A sheet of In2SeS in P-3m1 (2 layers) was studied in DFT-LDA, where its electron affinity (EA) equals 4.91 eV. Neutral $\mathrm{Lu_{La}}$ (site 1 of 2) in La2 Lu1 O6 Y1 in P3m1 (30 atoms per supercell, pure elements as reference) was studied in r2SCAN meta-GGA (remark: doubtful: it includes the strain energy of another functional's geometry), where its E$_{form}$ equals -0.42 eV.